Simulation summary

CaCu2SiS4 in I-42m by PBEsol+U+D4 -> average electron effective mass 0.72 mₑ
orthorhombic GaHfMgZn in Pmmm, (010) biaxial strain, ε_∥ = +2.25%, ε_⊥ = 0 by MACE-MPA-0 (machine-learned potential) -> total energy per atom referenced to zero strain 9.888 meV/atom, mean in-plane stress σ_∥ (positive = tensile) 3.711 GPa
rhombohedral CGe₆Si in R3m, +0.5% [0001] uniaxial strain by optB86b-vdW -> theoretical bandgap energy 0.00 eV
tetragonal In₂N₂Sc₅Ti in I4/mmm by PET-OMat-S (machine-learned potential) -> Voigt–Reuss–Hill shear modulus 81.20 GPa, Hill-averaged Young's modulus 195.5 GPa, Γ-point frequency of the computational cell's topmost phonon branch 490.8 cm^-1, alloy formation enthalpy from the Pm3̄m parent compounds Ti₃InN and Sc₃InN 18.32 meV/atom, Poisson's ratio from the Hill-averaged bulk and shear moduli 0.204, longitudinal acoustic velocity (polycrystalline average) 6.560 km s⁻¹
monoclinic Ag₂AlGeSr in C2 by PET-MAD-S 1.6 (machine-learned potential) -> volume per atom 21.7 A^3/atom
Cu5Al in Cmmm by DFT (r2SCAN) -> ρ 8.045 g/cc, average nearest-neighbor distance ⟨d_NN⟩ 2.540 Å, lattice parameter along the a axis 3.626 Å, b lattice parameter 10.78 Å, lattice constant c 3.639 Å, avg. NN distance at the Cu site (12 neighbors) 2.559 Å
orthorhombic Cu₃La₆Ni in Amm2, -0.5% [010] uniaxial strain by PET-OMAD-S (machine-learned potential) -> volume per atom 24.4 A^3/atom
MgInAlO4 in R3m by DFT (r2SCAN) -> formation energy per atom -2.72 eV atom⁻¹